Simulation summary

| formula | symmetry | theory | remark | energy given off on taking up solid S [eV per atom] |
|---|---|---|---|---|
| PdPtGe | P4/nmm | r2SCAN meta-GGA | the crystal is unstable | 0.96 |